r2SCAN+rVV10 predicts that the etch step (*Si)2(*SiH)SiH + F2(g) → (*Si)2SiHF + *SiHF (F2 breaking the Si-Si dimer bond; biaxially strained by -2%) on hydrogen-passivated Si(100)-2×1 surface with one hydrogen atom on each dimer atom (cell area 1.14 nm²) (remark: the molecule's second half may instead land elsewhere or escape) has a μ<sub>⊥</sub>(products adsorbed) − μ<sub>⊥</sub>(initial surface) per cell, positive toward the vacuum of -0.22 e Å.